DFT results

crystal & space group & theory & result \\
\hline
Sn2PtSeS5 & Cm & r²SCAN+rVV10 & crystal density 5.469 g/cm^3; avg. NN distance r_NN 2.442 Å; cell parameter a 6.310 Å; lattice constant b 10.91 Å; c-axis length 5.930 Å; β (conventional cell) 91.33 deg \\
GaAl₄AsSb₄ & R3m, rhombohedral & r2SCAN & second-order elastic constant C44 29.94 GPa; isotropic Poisson ratio (VRH) 0.257; empirical Vickers hardness estimate 5.000 GPa; longitudinal sound velocity v_l (polycrystalline) 4.817 km s⁻¹; transverse elastic wave velocity in the polycrystal 2.755 km s⁻¹; elastic-constant Debye temperature T_D 299.6 K \\
Sr₂TiZrO₆ & C2/m, monoclinic & HISS & electron effective mass 0.67 m_0 \\
LiTlInNbTe₄ & I222, orthorhombic & TASK & hole effective mass (harmonic mean over directions) 0.686 m_0 \\
Na₂RbPS₄ & I4̄2m, tetragonal & SG4 & elastic-constant Debye temperature T_D 228.6 K \\
SnZn3TeSe3 & Pm & HSE06 & calculated minimum direct band gap 2.064 eV \\
CaPdTe & P6̄m2, hexagonal & rev-vdW-DF2 & bulk modulus K 61 GPa \\
Ti₃NbNi₂ & P4/mmm, tetragonal & PBEsol & lowest optical phonon frequency at Γ (imaginary shown as negative) 96.27 cm^-1 \\